Computed values

Task: estimate the DFT-PBEsol result for zincblende cadmium(II) selenide (-0.5% (001) biaxial strain).
Answer: crystallographic density D_x 5.666 g/cm³, mean nearest-neighbour distance 2.631 angstrom, minimum first-shell coordination distance d_min of Se 2.631 angstrom, longest Se bond length in the first coordination shell 2.631 angstrom and lattice strain perpendicular to the (001) planes 0.721 %
As measured, unstrained CdSe (zinc blende, F-43m) has a density of 5.66 g/cm³.

Q: What does DFT-PBEsol give for InAlN2 in P3m1?
A: The bulk modulus is 162 GPa.

Q: What does DFT-PBEsol give for pyrite-type ruthenium(IV) sulfide (remark: without LO-TO splitting)?
A: The ω_max(Γ) is 438 cm-1.

Task: estimate the DFT (r2SCAN) result for hcp yttrium ((0001) plane strained biaxially by +1.5%, remaining dimensions unchanged) (remark: without LO-TO splitting).
Answer: ω_max(Γ) 157 cm-1

Q: What does DFT-PBEsol give for K2IF in P4/mmm, tetragonal?
A: The arithmetic mean of the Voigt and Reuss shear moduli is 8.15 GPa, the Young's modulus (Voigt–Reuss–Hill average) is 20.72 GPa, the frequency of the highest optical mode at Γ in the computed cell is 183.3 cm-1, the Poisson's ratio (Voigt–Reuss–Hill average) is 0.271, the polycrystalline longitudinal elastic wave velocity v_l is 3.104 km s⁻¹ and the polycrystalline shear wave velocity is 1.740 km s⁻¹.

Q: What does DFT-PBEsol give for L10 TiGa?
A: The e-ph resistivity at 300 K (I ∥ ab) is 12.76 μΩ-cm, the phonon contribution to the c-axis resistivity at 300 K is 28.41 μΩ-cm, the electron-phonon interaction constant lambda is 0.351 and the electronic mean free path ℓ at 300 K is 6.596 nm.

Task: estimate the PET-MAD-S 1.6 (machine-learned potential) result for WMoSi4 in Cmmm, orthorhombic.
Answer: bulk modulus 197 GPa

Q: What does GFN1-xTB (tight binding) give for Pb2TeSe in P4/mmm, tetragonal?
A: The volume is 28.2 Å³/atom.